Calculated properties

crystal  symmetry  system  theory  remark  result
amorphous Al2O3 between Pt(111) electrodes  -  O atom (bonded to 4 Al at 1.82 to 2.16 Å; 2.8 Å into the amorphous Al2O3 from the electrode's outer plane) in a stack  LAK ΔSCF on r2SCAN geometries  atoms' shifts narrowly missed their lab check; one small model of the interface; the shift's zero is unsure by a few tenths of an eV  O 1s binding energy shift relative to the average in amorphous Al2O3 at 3 to 5.5 Å from the metal -0.23 eV
dehydrated a-SiO2 surface carrying free OH groups (1.4 per nm²) alongside strained, exposed Si atoms  -  O atom (bonded to C and Si; one of 2 alike) of intact adsorbed SiPh(OMe)3, adsorbate coverage of 0.69 per nm²  r2SCAN ΔSCF on r2SCAN+rVV10 geometries  not checked against measurements; one small patch, and a learned potential made the glass; the surface is metastable, as it has a lower form; at best metastable, as a reacted form is lower  core-level O 1s binding-energy shift (relative to O bonded to C and Si in gaseous SiPh(OMe)3) 1.04 eV; initial-state part of the O 1s shift (relative to O bonded to C and Si in gaseous SiPh(OMe)3) 1.66 eV; final-state (screening) part of the O 1s shift (relative to O bonded to C and Si in gaseous SiPh(OMe)3) -0.62 eV
monoclinic ZrO2  P2_1/c  Al-Al pair (Al_{Zr}–Al_{Zr}), charge -2, atom: O with 1 Al at 1.92 Å and 2 Zr at 2.13 to 2.16 Å, 1.9 Å from the defect  HSE06 ΔSCF on r2SCAN geometries  such values missed their lab check  O 1s core-level shift relative to the same site in the perfect crystal -0.97 eV; O 1s BE shift referenced to the mean over O sites in the pristine host -0.72 eV
MgO  -  Ag dopant on a Mg site (Ag_{Mg}), charge -1, atom: O with 5 Mg at 1.95 to 2.10 Å and 1 Ag at 2.31 Å, 2.3 Å from the defect  r2SCAN ΔSCF  such values missed their lab check  ΔEB(O 1s) relative to the perfect crystal -0.97 eV; O 1s initial-state CLS vs. defect-free bulk -0.71 eV; core-hole screening component of the oxygen 1s XPS chemical shift vs. the defect-free crystal -0.26 eV
amorphous In-Ga-Zn-O (In:Ga:Zn = 3:1:2)  -  O atom (of a hydroxyl; neighbours Ga at 1.92 Å (which has 4 O), Zn at 2.21 Å (3 O), In at 2.23 Å (6 O); H at 1.007 Å; 1.01 Å from the defect) at interstitial H (charge -1; as a hydroxyl; nearest metals Ga at 2.3 Å, Zn at 2.6 Å, In at 2.7 Å, Ga at 2.8 Å and In at 2.8 Å)  LAK ΔSCF on r2SCAN geometries  a learned potential made the glass; it may ionize in a larger cell; metals trap two of the electrons, and in HSE06 such forms are almost never as stable as charge +1; without the cell's charged background, about 0.2 eV higher per unit of positive charge  O 1s BE shift vs. mean O BE of the defect-free film 1.87 eV
glassy Ga2O3  -  O atom (of a hydroxyl; neighbours Ga at 1.87 Å (which has 4 O), Ga at 1.98 Å (5 O); H at 0.983 Å; 0.98 Å from the defect) at interstitial H (charge +1; as a hydroxyl; nearest metals Ga at 2.4 Å, Ga at 2.5 Å, Ga at 2.8 Å, Ga at 3.0 Å and Ga at 3.1 Å)  HSE06 ΔSCF on r2SCAN geometries  a learned potential made the glass; includes a lasting rearrangement of the glass; without the cell's charged background, about 0.2 eV higher per unit of positive charge  O 1s BE shift vs. mean O BE of the defect-free film 1.16 eV
bixbyite-phase Y2O3(111) after hydroxylation, with 3.1 OH/nm² in bridging positions  -  O atom (in C2F3O2; bonded to C, and to 2 Y of the surface) of the adsorbed product of the step OH* + CF3COOH → O2CCF3* + H2O, adsorbate coverage of 0.52 per nm²  PBEsol ΔSCF on r2SCAN+rVV10 geometries  not checked against measurements; the product may have lower forms  O 1s binding energy minus that of O bonded to C in gaseous CF3COOH -2.89 eV
amorphous gallium-zinc oxide (1:2 Ga:Zn)  -  O atom (neighbours Ga at 1.87 Å (which has 4 O), Ga at 1.89 Å (4 O), Zn at 2.08 Å (4 O), Zn at 2.10 Å (4 O)), non-defective cell, melt-quench realization 7  r2SCAN ΔSCF  not checked against measurements; a learned potential made the glass  O 1s BE shift vs. mean O BE of the defect-free film 0.90 eV
clean β-Si3N4(10-10) surface  -  O atom (bonded to H and C, and to Si of the surface) of intact adsorbed MeOH, adsorbate coverage of 0.76 per nm²  HSE06 ΔSCF on r2SCAN+rVV10 geometries  not checked against measurements  O 1s XPS chemical shift referenced to gaseous methanol (O bonded to H and C) 3.14 eV
ZrSiO4  I41/amd  vacancy of Zr next to interstitial H, charge -1, atom: O with 1 O at 1.49 Å, 1 Si at 1.71 Å and 1 Zr at 2.39 Å, 2.3 Å from the defect  PBEsol ΔSCF on r2SCAN geometries  such values missed their lab check; less sure, as charge may have moved towards the hole  ΔEB(O 1s) relative to the perfect crystal 1.96 eV
Si0.5Ge0.5(100)-(2×1):Cl with one Cl per dimer atom  -  O atom (bonded to 2 Si of the surface) of adsorbed atomic O, adsorbate coverage of 0.82 per nm²  HSE06 ΔSCF on r2SCAN+rVV10 geometries  not checked against measurements; one random arrangement of the alloy; a bond of the surface opens  O 1s CLS relative to O coordinated to 2 H in an isolated H2O molecule -2.78 eV
clean anatase TiO2(101) surface  -  O atom (bonded to C, and to Ti of the surface; accepting an H bond from O) of intact adsorbed acetylacetone (enol), adsorbate coverage of 0.86 per nm²  r2SCAN ΔSCF on r2SCAN+rVV10 geometries  not checked against measurements  O 1s core-electron binding energy (CEBE) shift referenced to O attached to C in an isolated Hacac molecule 0.49 eV; initial-state part of the O 1s shift (relative to O bonded to C in gaseous Hacac) 1.87 eV; O 1s CLS, final-state (screening) term, relative to O bonded to C in gaseous Hacac -1.38 eV